Relaxed structures from a DFT study of a Si vacancy near the interface of Si2N2O on Si(001)

They can include metastable forms and reference structures, such as a clean host or a free molecule. Learned potentials proposed many of the starting structures, and made any amorphous part.

A periodic cell (H8N50O25Si160, charge -1, net moment 1 μB), relaxed in HSE06:
243
Lattice="11.5491 0 0 0 11.5491 0 -0.0578 0.2343 28.0609" pbc="T T T"
O 7.299 7.474 0.084
N 11.326 0.231 0.15
N 3.495 3.337 0.357
Si 6.527 11.504 0.646
Si 9.492 3.905 0.728
Si 5.838 7.65 0.836
Si 1.381 0.342 0.878
Si 5.09 3.7 0.936
Si 1.373 7.777 0.904
Si 9.701 0.105 0.968
Si 10.485 7.799 1.016
Si 2.075 4.027 1.14
Si 1.907 9.818 2.042
Si 5.82 1.812 2.113
Si 9.636 5.859 2.104
Si 5.96 9.659 2.084
Si 5.577 5.724 2.185
Si 9.543 2.057 2.255
Si 9.771 9.685 2.251
Si 1.686 2.086 2.411
Si 1.945 5.986 2.369
Si 3.915 9.765 3.392
Si 3.823 1.915 3.497
Si 7.648 5.814 3.456
Si 7.643 1.985 3.593
Si 11.5 5.772 3.611
Si 7.795 9.623 3.56
Si 0.11 9.754 3.62
Si 3.845 5.924 3.717
Si 11.381 2.04 3.75
Si 3.865 0.05 4.908
Si 3.873 3.869 4.899
Si 7.7 3.926 4.91
Si 7.716 7.712 4.915
Si 0.025 7.769 4.924
Si 3.909 7.899 4.938
Si 7.733 11.581 4.917
Si 0 0.078 5.027
Si 11.515 3.94 5.066
Si 1.964 0.071 6.318
Si 5.807 0.067 6.278
Si 1.968 3.88 6.3
Si 5.793 3.906 6.292
Si 1.966 7.787 6.29
Si 5.825 7.806 6.327
Si 9.646 7.756 6.301
Si 9.617 11.596 6.349
Si 9.579 3.928 6.355
Si 2.001 5.822 7.628
Si 1.974 1.985 7.695
Si 5.83 1.981 7.688
Si 9.635 1.987 7.7
Si 5.825 5.827 7.653
Si 9.648 5.845 7.692
Si 1.955 9.7 7.68
Si 5.835 9.74 7.691
Si 9.636 9.677 7.701
Si 0.033 1.981 9.045
Si 0.067 5.796 8.992
Si 3.911 5.809 9.007
Si 0.039 9.688 9.046
Si 3.899 9.727 9.035
Si 3.893 1.991 9.058
Si 7.752 1.98 9.105
Si 7.742 5.825 9.064
Si 7.737 9.735 9.092
Si 0.071 7.713 10.335
Si 3.929 7.753 10.305
Si 0.075 3.9 10.421
Si 3.929 3.914 10.426
Si 7.712 7.772 10.376
Si 0.048 11.619 10.426
Si 3.877 0.089 10.457
Si 7.812 3.904 10.483
Si 7.803 11.635 10.529
Si 9.674 7.72 11.649
Si 2.032 7.752 11.643
Si 5.789 7.744 11.729
Si 5.815 0.12 11.811
Si 1.997 3.926 11.794
Si 5.859 3.91 11.802
Si 1.933 11.641 11.843
Si 9.771 3.853 11.89
Si 9.778 11.582 11.918
Si 5.742 9.681 13.04
Si 5.827 5.841 13.139
Si 2.007 5.907 13.088
Si 9.694 5.888 13.099
Si 9.764 9.525 13.131
Si 1.867 9.602 13.055
Si 5.926 2.033 13.239
Si 2.048 2.052 13.233
Si 9.926 1.934 13.371
Si 7.719 9.493 14.251
Si 0.082 6.423 14.357
Si 3.781 9.725 14.357
Si 7.76 5.801 14.483
Si 3.908 5.856 14.516
Si 7.906 1.903 14.584
Si 3.982 2.063 14.606
Si 0.09 8.937 14.553
Si 0.35 2.206 14.881
Si 7.831 11.313 15.644
Si 0.07 4.484 15.759
Si 7.662 7.739 15.806
Si 3.775 7.852 15.753
Si 3.836 11.578 15.814
Si 7.87 3.897 15.892
Si 3.843 4.026 16.056
Si 1.563 0.439 16.698
Si 0.121 10.066 16.681
Si 9.625 8.358 16.936
Si 5.891 10.704 16.853
Si 1.758 7.701 17.004
Si 5.668 8.177 17.056
Si 5.918 3.683 17.2
Si 9.786 4.484 17.246
Si 1.796 4.664 17.298
Si 9.47 10.951 17.337
N 1.251 9.165 17.844
O 9.357 0.927 18.037
N 1.658 6.268 18.034
N 6.066 2.192 18.224
H 10.148 3.381 18.168
N 8.922 9.53 18.205
N 1.808 0.85 18.408
Si 9.745 6.618 18.404
O 5.303 7.259 18.418
O 1.406 3.593 18.48
N 6.288 4.683 18.624
Si 6.11 0.495 18.692
N 8.215 7.062 19.097
Si 1.642 2.293 19.388
Si 5.483 5.976 19.41
Si 3.189 0.369 19.512
Si 8.826 1.424 19.473
Si 6.609 3.241 19.48
Si 8.173 8.744 19.536
N 4.758 11.237 19.542
Si 1.409 9.437 19.561
Si 1.056 6.566 19.663
N 10.954 7.014 19.651
N 7.446 0.471 19.853
N 3.282 2.061 19.909
N 8.215 2.993 19.937
H 7.97 6.514 19.912
N 4.08 5.127 19.973
O 6.71 9.355 19.957
O 11.443 9.658 20.106
N 2.019 7.955 20.263
N 2.327 10.679 20.397
O 10.066 1.161 20.485
Si 4.063 3.398 20.616
Si 10.722 8.34 20.742
Si 5.414 10.037 20.705
O 5.652 3.082 20.801
N 1.309 5.339 20.78
O 6.197 6.5 20.836
N 0.735 2.536 20.922
N 9.094 8.659 21.014
Si 2.973 5.472 21.213
N 4.634 8.621 21.409
Si 7.443 0.318 21.564
Si 10.79 2.087 21.598
Si 8.374 3.242 21.653
Si 2.984 8.149 21.727
O 9.973 3.503 21.801
Si 1.294 3.93 21.776
N 3.015 3.878 21.847
N 5.96 11.147 21.943
H 7.606 4.404 22.082
Si 5.817 7.483 22.096
Si 2.31 10.808 22.103
O 11.447 8.138 22.184
N 8.65 10.954 22.335
N 7.983 1.75 22.467
N 3.021 6.608 22.469
Si 8.587 9.27 22.514
O 3.543 11.712 22.551
O 1.019 11.488 22.749
N 7.049 8.507 22.79
N 2.455 9.3 22.862
Si 5.029 0.334 23.143
N 10.696 1.432 23.217
N 5.094 2.039 23.338
H 5.981 2.519 23.311
Si 9.085 0.706 23.387
N 0.76 4.275 23.439
N 5.324 6.396 23.456
H 6.61 8.916 23.612
Si 11.035 8.066 23.741
Si 0.77 1.093 23.858
N 2.16 2.131 23.95
O 7.902 6.053 23.853
N 9.671 9.116 23.926
Si 3.719 5.993 23.958
N 10.479 6.497 23.969
Si 3.832 2.628 24.276
N 3.445 4.332 24.412
Si 11.276 5.109 24.441
Si 2.132 9.376 24.538
Si 6.479 5.993 24.598
Si 1.851 3.685 24.657
Si 9.152 5.93 24.829
N 0.843 8.221 24.805
N 5.292 11.384 24.756
H 1.72 10.708 24.861
N 8.486 11.572 24.902
N 9.837 4.353 25.033
H 5.077 10.449 25.076
O 6.519 4.509 25.254
Si 9.169 10.042 25.284
O 0.537 0.706 25.422
N 3.16 6.795 25.387
O 3.406 9.302 25.629
O 6.391 7.155 25.743
N 4.11 2.112 25.948
N 0.637 5.55 25.884
Si 1.473 7.007 25.858
Si 5.392 0.996 26.02
N 6.847 1.969 26.114
O 8.058 9.205 26.135
O 8.85 6.677 26.241
N 9.778 1.739 26.32
N 1.615 3.259 26.33
O 10.384 10.498 26.274
Si 8.238 0.992 26.36
Si 10.96 0.479 26.526
Si 9.743 3.43 26.456
Si 6.861 3.631 26.599
Si 7.653 7.717 26.591
Si 3.51 7.983 26.597
Si 2.93 2.455 27.132
Si 0.78 4.432 27.257
N 8.356 3.868 27.381
N 1.959 7.718 27.364
O 5.453 11.676 27.413
O 5.782 4.224 27.603
N 10.776 3.98 27.699
O 4.668 8.072 27.694
H 10.013 8.145 27.665
O 2.398 1.032 27.773
N 8.131 0.307 27.998

A periodic cell (H8N50O25Si160, charge -2), relaxed in HSE06:
243
Lattice="11.5491 0 0 0 11.5491 0 -0.0578 0.2343 28.0609" pbc="T T T"
N 11.336 0.231 0.137
O 7.296 7.481 0.079
N 3.501 3.354 0.347
Si 6.527 11.514 0.642
Si 9.512 3.9 0.728
Si 5.826 7.669 0.813
Si 1.388 0.358 0.868
Si 5.094 3.705 0.943
Si 1.393 7.793 0.875
Si 9.711 0.102 0.964
Si 10.497 7.794 1.011
Si 2.078 4.034 1.135
Si 1.908 9.823 2.041
Si 5.816 1.814 2.124
Si 9.642 5.855 2.11
Si 5.957 9.663 2.083
Si 5.569 5.737 2.179
Si 9.547 2.051 2.262
Si 9.774 9.677 2.25
Si 1.687 2.092 2.414
Si 1.946 5.997 2.359
Si 3.91 9.753 3.399
Si 3.819 1.907 3.512
Si 7.643 5.808 3.464
Si 7.643 1.975 3.607
Si 11.505 5.769 3.62
Si 7.794 9.609 3.565
Si 0.108 9.744 3.627
Si 3.838 5.918 3.722
Si 11.384 2.034 3.763
Si 3.864 3.861 4.917
Si 7.689 3.917 4.932
Si 7.708 7.7 4.936
Si 0.017 7.759 4.945
Si 3.851 11.581 4.919
Si 7.724 11.564 4.931
Si -0.009 0.064 5.039
Si 3.9 7.886 4.955
Si 11.51 3.935 5.085
Si 1.96 3.862 6.327
Si 5.778 3.887 6.322
Si 9.636 7.736 6.333
Si 1.957 7.768 6.317
Si 1.953 11.594 6.336
Si 5.79 11.585 6.29
Si 9.572 3.915 6.386
Si 5.811 7.786 6.356
Si 9.608 11.573 6.369
Si 5.802 1.94 7.705
Si 1.956 1.954 7.717
Si 9.622 1.96 7.728
Si 1.988 5.802 7.664
Si 5.803 5.808 7.695
Si 9.633 5.827 7.743
Si 1.937 9.679 7.712
Si 5.812 9.719 7.727
Si 9.624 9.658 7.736
Si 0.063 5.772 9.044
Si 0.023 1.932 9.081
Si 3.868 1.937 9.091
Si 7.721 1.929 9.119
Si 3.887 5.789 9.063
Si 7.715 5.807 9.119
Si 0.026 9.657 9.091
Si 3.874 9.7 9.082
Si 7.717 9.712 9.128
Si 0.066 7.691 10.396
Si 3.885 7.736 10.374
Si 7.689 7.766 10.439
Si 0.068 3.848 10.452
Si 7.763 3.84 10.493
Si 3.897 3.859 10.453
Si 0.036 11.576 10.491
Si 3.826 11.598 10.528
Si 7.793 11.602 10.581
Si 9.663 7.704 11.701
Si 1.986 3.845 11.849
Si 5.815 3.865 11.841
Si 2.003 7.755 11.753
Si 5.75 7.758 11.793
Si 5.789 11.644 11.847
Si 9.726 3.76 11.867
Si 1.889 11.531 11.964
Si 9.771 11.487 11.99
Si 9.619 5.782 13.033
Si 1.958 5.839 13.106
Si 5.679 9.702 13.133
Si 5.77 5.816 13.152
Si 2.035 1.969 13.326
Si 5.876 1.99 13.301
Si 9.842 9.443 13.266
Si 1.752 9.53 13.285
Si 9.909 1.876 13.399
Si 7.719 9.47 14.222
Si 11.509 6.284 14.282
Si 7.727 5.751 14.455
Si 3.861 5.862 14.54
Si 3.729 9.78 14.502
Si 7.89 1.874 14.597
Si 3.951 2.017 14.739
Si 0.324 2.218 14.961
Si 0.018 8.699 15.068
Si 7.909 11.282 15.631
Si 0.045 4.461 15.746
Si 7.629 7.696 15.755
Si 3.733 7.859 15.801
Si 7.875 3.874 15.89
Si 3.827 4.046 16.091
Si 4.01 11.583 16.109
Si 9.622 8.293 16.821
Si 0.222 10.429 16.81
Si 1.597 7.9 16.869
Si 6.052 10.627 16.88
Si 5.677 8.136 17.038
Si 5.929 3.65 17.184
Si 1.243 0.897 17.252
Si 9.79 4.463 17.255
Si 1.769 4.784 17.27
Si 9.507 10.955 17.347
N 2.953 0.377 17.501
N 1.563 6.413 17.908
N 1.207 9.31 17.852
O 9.347 0.935 18.053
N 8.974 9.489 18.144
N 6.115 2.141 18.193
H 10.126 3.367 18.2
Si 9.788 6.619 18.366
O 5.352 7.241 18.415
O 1.422 3.832 18.557
N 6.29 4.642 18.619
Si 6.222 0.448 18.686
N 8.253 7.056 19.058
Si 3.359 0.358 19.22
Si 1.425 2.384 19.291
Si 5.49 5.946 19.382
Si 8.841 1.445 19.492
Si 6.567 3.195 19.474
Si 8.221 8.731 19.497
Si 1.425 9.522 19.524
Si 1.087 6.658 19.579
N 10.979 7.086 19.602
N 4.884 11.246 19.568
N 3.111 2.043 19.673
N 7.51 0.45 19.883
N 4.051 5.132 19.883
H 7.996 6.491 19.857
N 8.166 2.986 19.98
O 6.769 9.341 19.951
N 2.068 8.031 20.195
O 11.495 9.716 20.181
N 2.309 10.864 20.199
Si 3.933 3.36 20.438
O 10.072 1.214 20.514
O 5.504 2.988 20.703
Si 10.757 8.371 20.723
Si 5.491 10.045 20.707
N 1.317 5.461 20.754
O 6.194 6.462 20.821
N 0.644 2.664 20.897
N 9.128 8.677 20.986
Si 2.991 5.493 21.157
N 4.682 8.634 21.386
Si 7.486 0.307 21.585
Si 10.756 2.164 21.63
Si 8.312 3.24 21.688
N 2.972 3.871 21.739
Si 1.258 4.032 21.716
Si 3.019 8.182 21.659
O 9.896 3.552 21.868
Si 2.333 10.923 21.939
N 6.021 11.12 21.98
H 7.467 4.353 22.109
Si 5.847 7.476 22.065
O 11.464 8.102 22.162
N 8.707 10.957 22.342
O 3.591 0.215 22.443
N 3.072 6.638 22.417
N 7.984 1.739 22.503
Si 8.622 9.271 22.491
O 1.056 11.585 22.643
N 2.45 9.391 22.717
N 7.093 8.486 22.765
Si 5.049 0.349 23.116
N 10.707 1.467 23.234
N 5.131 2.05 23.34
H 6.012 2.537 23.291
Si 9.109 0.71 23.403
N 0.781 4.33 23.419
N 5.354 6.408 23.443
H 6.66 8.87 23.601
Si 11.057 8.066 23.713
Si 0.795 1.111 23.828
N 2.188 2.143 23.933
Si 3.744 6.014 23.918
O 7.921 6.033 23.857
N 9.699 9.117 23.913
N 10.487 6.511 23.982
Si 3.862 2.645 24.254
N 3.468 4.347 24.342
Si 2.16 9.412 24.41
Si 11.299 5.134 24.452
Si 1.879 3.7 24.603
Si 6.494 5.994 24.593
N 0.901 8.236 24.726
N 5.261 11.404 24.742
Si 9.168 5.927 24.837
H 1.746 10.737 24.765
N 8.5 11.563 24.908
N 9.869 4.357 25.039
H 5.05 10.467 25.055
O 6.52 4.514 25.264
Si 9.194 10.035 25.273
O 0.555 0.703 25.393
N 3.183 6.791 25.367
O 3.434 9.303 25.508
O 6.407 7.162 25.732
Si 1.498 7.042 25.827
N 4.127 2.145 25.936
N 0.628 5.609 25.903
Si 5.397 1.012 26.005
N 6.863 1.969 26.107
O 8.088 9.196 26.131
N 9.793 1.734 26.31
N 1.637 3.311 26.291
O 8.853 6.663 26.252
O 10.413 10.492 26.259
Si 8.251 0.989 26.359
Si 10.981 0.476 26.507
Si 9.767 3.425 26.454
Si 3.531 8.023 26.536
Si 6.878 3.629 26.601
Si 7.665 7.716 26.59
Si 2.936 2.488 27.109
Si 0.794 4.462 27.243
N 1.982 7.782 27.323
N 8.377 3.861 27.377
O 5.458 11.692 27.402
O 5.808 4.213 27.619
O 4.684 8.126 27.643
N 10.8 3.972 27.699
H 10.011 8.139 27.664
O 2.388 1.068 27.751
N 8.137 0.309 27.998

A periodic cell (H8N50O25Si160, charge -2), relaxed in HSE06:
243
Lattice="11.5491 0 0 0 11.5491 0 -0.0578 0.2343 28.0609" pbc="T T T"
N 11.33 0.225 0.144
O 7.295 7.474 0.08
N 3.498 3.342 0.348
Si 6.527 11.507 0.645
Si 9.495 3.902 0.727
Si 5.832 7.657 0.83
Si 1.383 0.346 0.878
Si 5.093 3.703 0.935
Si 1.377 7.785 0.895
Si 9.705 0.109 0.967
Si 10.487 7.812 1.016
Si 2.078 4.031 1.134
Si 1.911 9.826 2.045
Si 5.822 1.82 2.117
Si 9.639 5.868 2.097
Si 5.96 9.667 2.086
Si 5.576 5.734 2.181
Si 9.546 2.063 2.259
Si 9.774 9.696 2.26
Si 1.688 2.094 2.411
Si 1.947 5.995 2.361
Si 3.919 9.784 3.403
Si 3.826 1.933 3.505
Si 7.652 5.835 3.452
Si 7.645 2.003 3.6
Si 11.504 5.791 3.609
Si 7.795 9.642 3.569
Si 0.114 9.772 3.628
Si 3.844 5.944 3.715
Si 11.386 2.058 3.756
Si 3.872 0.073 4.924
Si 7.734 0.055 4.933
Si 3.876 3.895 4.904
Si 7.706 3.954 4.911
Si 7.721 7.729 4.922
Si 0.03 7.786 4.93
Si 3.913 7.915 4.945
Si 0.006 0.099 5.038
Si 11.52 3.964 5.068
Si 1.969 0.101 6.335
Si 5.811 0.101 6.305
Si 1.97 3.912 6.307
Si 5.799 3.947 6.293
Si 1.97 7.81 6.301
Si 5.83 7.827 6.337
Si 9.652 7.779 6.311
Si 9.623 0.075 6.364
Si 9.585 3.961 6.36
Si 2.003 5.85 7.646
Si 1.977 2.024 7.708
Si 5.841 2.04 7.7
Si 9.643 2.026 7.71
Si 5.831 5.856 7.676
Si 9.657 5.873 7.711
Si 1.961 9.725 7.692
Si 9.644 9.702 7.712
Si 5.843 9.76 7.705
Si 0.074 5.833 9.022
Si 3.912 5.844 9.029
Si 3.906 9.751 9.048
Si 0.037 2.035 9.064
Si 7.764 2.045 9.121
Si 3.901 2.055 9.066
Si 7.754 5.855 9.09
Si 0.046 9.718 9.063
Si 7.747 9.755 9.108
Si 3.922 7.782 10.338
Si 0.055 0.116 10.425
Si 3.899 0.142 10.431
Si 0.077 7.753 10.368
Si 7.735 7.795 10.41
Si 7.798 0.134 10.509
Si 0.079 3.947 10.466
Si 3.916 3.965 10.473
Si 7.853 3.955 10.54
Si 9.693 7.746 11.701
Si 2.027 7.801 11.694
Si 5.798 7.762 11.744
Si 5.821 0.147 11.805
Si 1.969 0.174 11.803
Si 5.873 3.94 11.815
Si 9.758 0.109 11.887
Si 1.981 4.01 11.87
Si 9.814 3.957 11.989
Si 1.878 9.718 13.02
Si 5.734 9.708 13.041
Si 9.73 9.624 13.09
Si 2.051 2.086 13.245
Si 5.933 2.052 13.239
Si 5.865 5.859 13.159
Si 1.994 5.993 13.204
Si 9.848 6 13.267
Si 9.938 1.962 13.384
Si 7.709 9.519 14.25
Si 0.062 9.134 14.433
Si 3.77 9.732 14.358
Si 7.805 5.824 14.491
Si 3.953 5.872 14.532
Si 7.911 1.919 14.586
Si 3.991 2.072 14.608
Si 0.256 6.643 14.715
Si 0.362 2.138 14.91
Si 7.812 11.332 15.649
Si 0.076 4.401 15.722
Si 7.635 7.756 15.807
Si 3.713 7.854 15.765
Si 3.824 11.584 15.808
Si 7.882 3.908 15.899
Si 3.844 4.02 16.06
Si 0.102 10.073 16.64
Si 1.554 0.405 16.693
Si 5.87 10.705 16.845
Si 1.588 7.531 16.87
Si 9.621 8.355 16.91
Si 5.624 8.178 17.047
Si 5.92 3.673 17.193
Si 9.816 4.447 17.24
Si 1.761 4.58 17.294
Si 9.471 10.951 17.318
N 1.169 9.04 17.763
O 9.355 0.926 18.035
N 1.621 6.176 18.02
N 6.066 2.182 18.227
H 10.102 3.386 18.235
N 8.933 9.528 18.196
N 1.814 0.812 18.41
Si 9.741 6.599 18.367
O 5.287 7.245 18.415
O 1.408 3.54 18.512
N 6.286 4.671 18.625
Si 6.109 0.482 18.684
N 8.213 7.05 19.073
Si 1.643 2.238 19.402
Si 5.468 5.958 19.398
Si 3.19 0.324 19.497
Si 8.82 1.413 19.468
Si 6.603 3.231 19.481
Si 8.18 8.731 19.512
Si 1.403 9.358 19.477
N 4.764 11.21 19.537
Si 1.045 6.509 19.631
N 10.944 6.974 19.635
N 7.443 0.455 19.85
N 3.281 2.01 19.932
N 8.205 2.977 19.948
H 7.964 6.498 19.884
N 4.07 5.097 19.965
O 6.716 9.333 19.952
O 11.457 9.613 20.075
N 2.021 7.898 20.224
N 2.33 10.607 20.35
O 10.053 1.139 20.489
Si 4.054 3.366 20.611
Si 10.725 8.306 20.716
Si 5.416 10.013 20.691
O 5.645 3.066 20.804
N 1.292 5.307 20.784
O 6.187 6.474 20.829
N 0.732 2.495 20.937
N 9.1 8.641 20.997
Si 2.958 5.443 21.2
N 4.631 8.599 21.397
Si 7.438 0.296 21.558
Si 10.782 2.059 21.6
Si 8.369 3.219 21.658
Si 2.976 8.117 21.689
O 9.969 3.475 21.813
Si 1.286 3.9 21.772
N 3.006 3.851 21.843
N 5.959 11.119 21.939
H 7.604 4.38 22.1
Si 5.813 7.462 22.081
Si 2.296 10.765 22.054
O 11.443 8.108 22.167
N 8.644 10.931 22.331
N 7.975 1.727 22.472
N 3.019 6.583 22.454
Si 8.589 9.246 22.495
O 3.533 11.66 22.526
O 1.018 11.466 22.715
N 7.05 8.483 22.776
N 2.435 9.263 22.828
Si 5.013 0.301 23.128
N 10.692 1.398 23.218
N 5.083 2.006 23.326
H 5.966 2.489 23.254
Si 9.078 0.682 23.383
N 0.756 4.25 23.442
N 5.32 6.38 23.453
H 6.607 8.905 23.589
Si 11.034 8.046 23.723
Si 0.772 1.057 23.842
N 2.162 2.1 23.947
Si 3.713 5.973 23.944
O 7.902 6.04 23.856
N 9.672 9.097 23.915
N 10.477 6.478 23.966
Si 3.832 2.608 24.265
N 3.442 4.31 24.402
Si 11.277 5.092 24.442
Si 2.133 9.351 24.503
Si 1.85 3.654 24.646
Si 6.475 5.979 24.594
Si 9.152 5.915 24.83
N 0.842 8.204 24.789
H 1.73 10.687 24.824
N 5.276 11.367 24.75
N 8.482 11.552 24.901
N 9.836 4.339 25.035
H 5.059 10.435 25.076
O 6.517 4.494 25.251
Si 9.171 10.023 25.274
O 0.54 0.675 25.41
N 3.156 6.772 25.381
O 3.41 9.28 25.594
O 6.388 7.137 25.744
N 4.113 2.104 25.942
N 0.624 5.548 25.891
Si 1.469 6.997 25.852
Si 5.392 0.984 26.01
N 6.849 1.955 26.106
O 8.058 9.188 26.126
O 8.849 6.662 26.243
N 9.781 1.723 26.312
N 1.614 3.251 26.325
O 10.381 10.481 26.27
Si 8.24 0.977 26.354
Si 10.962 0.461 26.518
Si 9.746 3.413 26.456
Si 6.863 3.617 26.595
Si 7.651 7.703 26.587
Si 3.51 7.973 26.579
Si 2.935 2.454 27.127
Si 0.78 4.425 27.252
N 8.358 3.851 27.38
N 1.96 7.722 27.353
O 5.457 11.671 27.409
O 5.789 4.215 27.601
N 10.779 3.963 27.699
O 4.667 8.078 27.68
H 10.007 8.166 27.668
O 2.403 1.034 27.774
N 8.133 0.305 27.998

A periodic cell (H8N50O25Si160, charge -3, net moment 1 μB), relaxed in HSE06:
243
Lattice="11.5491 0 0 0 11.5491 0 -0.0578 0.2343 28.0609" pbc="T T T"
O 7.366 7.492 0.098
N 11.331 0.222 0.159
N 3.514 3.323 0.363
Si 9.517 3.9 0.723
Si 6.556 11.496 0.673
Si 1.378 0.338 0.887
Si 5.106 3.687 0.935
Si 5.902 7.633 0.853
Si 1.378 7.771 0.899
Si 9.713 0.1 0.973
Si 10.49 7.808 1.012
Si 2.087 4.018 1.128
Si 1.897 9.813 2.038
Si 5.824 1.808 2.126
Si 9.636 5.864 2.087
Si 5.97 9.65 2.094
Si 5.593 5.713 2.185
Si 9.538 2.057 2.256
Si 9.767 9.684 2.257
Si 1.677 2.09 2.409
Si 1.93 5.98 2.357
Si 7.652 5.817 3.448
Si 3.901 9.767 3.373
Si 3.809 1.918 3.489
Si 7.637 1.994 3.602
Si 11.485 5.781 3.6
Si 7.79 9.626 3.57
Si 0.1 9.758 3.621
Si 11.37 2.049 3.749
Si 3.831 5.936 3.687
Si 3.828 0.049 4.889
Si 3.834 3.888 4.867
Si 7.677 3.946 4.903
Si 7.685 7.712 4.912
Si -0.01 7.774 4.916
Si 3.865 7.907 4.909
Si 7.701 11.586 4.918
Si 11.516 0.083 5.021
Si 11.481 3.955 5.055
Si 1.928 0.081 6.306
Si 5.756 0.068 6.26
Si 9.58 0.055 6.343
Si 1.933 3.906 6.277
Si 5.742 3.946 6.25
Si 9.545 3.949 6.345
Si 1.927 7.798 6.274
Si 5.765 7.815 6.294
Si 9.608 7.763 6.295
Si 5.756 2.019 7.611
Si 1.94 5.842 7.617
Si 5.728 5.857 7.632
Si 1.922 2.009 7.66
Si 9.578 2.006 7.674
Si 9.588 5.86 7.691
Si 1.896 9.707 7.665
Si 5.756 9.731 7.668
Si 9.574 9.683 7.693
Si 3.846 2.038 9.003
Si 7.648 2.017 9.019
Si 11.527 2.014 9.005
Si 0.01 5.82 8.988
Si 3.822 5.836 9.023
Si 7.643 5.86 9.015
Si 3.826 9.727 9.032
Si 11.526 9.701 9.032
Si 7.65 9.73 9.06
Si 0.002 7.736 10.34
Si -0.022 0.106 10.373
Si 3.83 0.141 10.377
Si 7.646 0.125 10.415
Si -0.01 3.919 10.402
Si 3.814 3.923 10.424
Si 7.649 3.934 10.391
Si 3.818 7.771 10.351
Si 7.63 7.775 10.371
Si 9.601 7.746 11.647
Si 9.601 0.113 11.73
Si 1.907 0.175 11.736
Si 9.588 3.915 11.742
Si 1.912 7.779 11.721
Si 5.71 7.753 11.734
Si 5.718 0.142 11.79
Si 1.888 3.913 11.823
Si 5.74 3.912 11.789
Si 5.655 9.699 13.028
Si 9.634 9.67 12.968
Si 1.909 9.761 12.984
Si 5.713 5.836 13.134
Si 1.91 5.881 13.134
Si 9.556 5.868 13.057
Si 5.713 2.045 13.246
Si 9.639 2.007 13.152
Si 1.884 2.014 13.267
Si 7.659 9.586 14.209
Si 0.005 9.874 14.313
Si 11.467 6.002 14.394
Si 3.747 9.76 14.418
Si 7.731 1.968 14.522
Si 7.654 5.819 14.472
Si 3.826 5.824 14.556
Si 3.801 1.964 14.695
Si 11.478 2.019 14.663
Si 7.671 11.403 15.613
Si 7.565 7.8 15.738
Si -0.012 8.011 15.659
Si 11.512 4.157 15.814
Si 3.687 7.83 15.77
Si 7.795 3.93 15.902
Si 0.012 11.539 15.966
Si 3.632 11.501 15.984
Si 3.76 3.968 16.085
Si 5.779 10.745 16.846
Si 9.549 8.28 16.872
Si 5.599 8.217 17.049
Si 5.865 3.669 17.227
Si 1.769 7.841 17.196
Si 9.432 11.168 17.153
Si 9.721 4.484 17.3
Si 1.714 4.528 17.353
O 9.301 1.041 18.016
N 1.566 6.17 17.981
N 9.117 9.639 18.031
N 1.741 9.213 18.107
N 6.088 2.203 18.26
H 9.989 3.415 18.282
Si 9.808 6.673 18.445
O 5.34 7.283 18.411
O 1.376 3.335 18.458
N 6.27 4.699 18.614
Si 6.143 0.5 18.712
N 1.698 0.477 18.935
N 8.281 7.204 19.065
Si 1.411 10.296 19.293
Si 5.428 5.981 19.397
Si 8.828 1.485 19.488
Si 1.634 2.106 19.501
Si 6.591 3.28 19.516
Si 8.313 8.893 19.456
Si 1.108 6.539 19.645
N 11.068 7.201 19.589
N 4.868 11.249 19.62
Si 3.307 0.352 19.757
N 7.493 0.486 19.871
N 3.331 2.08 19.905
N 4.027 5.151 19.929
H 7.883 6.703 19.852
O 6.822 9.405 19.927
N 8.197 3.032 19.989
O 0.043 9.909 20.105
N 2.387 7.401 20.395
O 10.085 1.21 20.472
Si 4.034 3.499 20.605
N 2.612 10.53 20.611
N 1.166 5.237 20.739
Si 10.915 8.545 20.66
Si 5.492 10.006 20.735
O 5.634 3.152 20.832
O 6.234 6.451 20.806
N 9.266 8.843 20.908
N 0.792 2.458 21.032
Si 2.841 5.693 21.116
N 4.758 8.593 21.479
Si 7.484 0.324 21.58
Si 10.818 2.085 21.627
Si 8.395 3.254 21.695
O 9.998 3.496 21.841
Si 1.343 3.923 21.768
N 3.024 3.977 21.835
Si 3.091 8.075 21.777
N 6.027 11.115 21.993
Si 5.912 7.431 22.089
O -0.003 8.242 22.145
H 7.634 4.404 22.166
Si 2.424 10.715 22.247
Si 8.702 9.281 22.449
N 8.693 10.968 22.353
N 8.018 1.752 22.497
N 3.047 6.55 22.604
N 7.208 8.433 22.723
O 1.083 11.393 22.823
O 3.605 11.627 22.824
N 2.565 9.203 22.962
Si 5.136 0.265 23.236
N 10.739 1.397 23.232
H 6.002 2.522 23.221
Si 9.126 0.705 23.4
N 5.183 1.971 23.418
N 0.808 4.244 23.466
N 5.404 6.37 23.479
H 6.799 8.818 23.573
Si 11.133 8.073 23.7
Si 0.819 1.051 23.859
O 7.971 6.052 23.886
N 10.558 6.498 23.935
N 9.758 9.121 23.898
N 2.21 2.087 23.961
Si 3.788 5.924 23.983
Si 3.882 2.569 24.285
Si 11.342 5.104 24.441
N 3.521 4.263 24.451
Si 1.91 3.64 24.637
Si 6.545 5.968 24.616
Si 2.215 9.322 24.603
Si 9.239 5.954 24.83
N 0.894 8.193 24.838
N 5.441 11.318 24.845
H 1.803 10.655 24.943
N 8.538 11.562 24.915
N 9.892 4.367 25.044
H 5.161 10.401 25.168
O 6.575 4.479 25.263
Si 9.226 10.026 25.258
O 0.572 0.691 25.437
N 3.227 6.717 25.456
O 3.486 9.25 25.701
O 6.457 7.107 25.789
N 0.644 5.556 25.919
Si 1.528 6.975 25.873
N 4.131 2.048 25.971
Si 5.435 0.967 26.06
O 8.106 9.188 26.107
N 6.879 1.949 26.159
N 9.803 1.737 26.335
N 1.645 3.246 26.326
O 8.941 6.694 26.252
O 10.416 10.482 26.286
Si 8.271 0.972 26.365
Si 10.984 0.468 26.524
Si 9.779 3.432 26.453
Si 6.897 3.614 26.609
Si 7.721 7.708 26.599
Si 3.565 7.917 26.637
Si 2.949 2.433 27.13
Si 0.807 4.417 27.245
N 8.39 3.873 27.383
N 1.996 7.692 27.391
O 5.459 11.674 27.474
O 5.814 4.207 27.613
N 10.808 3.959 27.714
O 4.715 8.021 27.741
H 10.02 8.186 27.667
O 2.403 1.024 27.797
N 8.153 0.288 28.012
